Computed values

| crystal | space group | system | theory | remark | result |
|---|---|---|---|---|---|
| PdNi3N | Cm | neutral N vacancy (4-fold site), 30-atom cell, from the pure elements | r2SCAN | - | defect formation energy 0.59 eV |
| TiCoAl | Cmcm | - | EAM (force field) | doubtful: it relaxed to a cell whose proportions differ from the given one's by over 8%; without LO-TO splitting | highest-frequency Γ mode without LO–TO splitting 316 cm⁻¹ |
| Ru4NiSi5 | C2/m | (100) surface, 5.9 Å film | PBEsol | - | E_vac − EF 4.76 eV |
| (001) LaGa₃ surface | C2/m | film 13.9 angstroms in thickness | HSEsol | - | E_vac − EF 3.96 eV |
| IrRh₂Pt | R3̄m | - | PET-OMat-S (machine-learned potential) | - | incompressibility 262 GPa |
| Ti2NbZn3 | P4/mmm | - | LDA | - | DOS within ~0.4 eV of EF 0.882 states/eV per atom |
| Hf₄InC₂Sb | P6̄m2 | - | PBEsol | - | softest optical mode frequency at q = 0 (negative if unstable) 52.41 cm⁻¹ |
| (010) MgIn₂ surface | Cm | film 5.0 angstroms in thickness | HSEsol | doubtful: it includes the strain energy of another functional's geometry | E_surf 0.59 J m⁻² |
| scrutinyite (lead dioxide) | - | Zn atom occupying a Pb lattice site, substitution level 1/8 | PBEsol | - | net spin magnetization integrated over the cell 2.031 μB; largest local spin magnetic moment μ_spin 0.490 μB |
| PdAu | C2/m | Zn substituting for Au, 1 in 18 | r2SCAN+SOC | - | DOS within ~0.4 eV of EF 0.730 states/eV per atom |
| LaCrS₃ | Pnma | - | HSE06 | - | largest local spin magnetic moment μ_spin 2.971 μB |
| Co₄Al₃Ge | Pmmm | neutral Co vacancy (next to 6 Al, 6 Co and 2 Ge), 32-atom simulation cell | r2SCAN | doubtful | DOS within ~0.4 eV of EF 0.321 states/eV per atom; spin polarization P close to the Fermi level 16.64 %; net spin magnetization integrated over the cell 2.373 μB; largest local spin magnetic moment μ_spin 0.880 μB |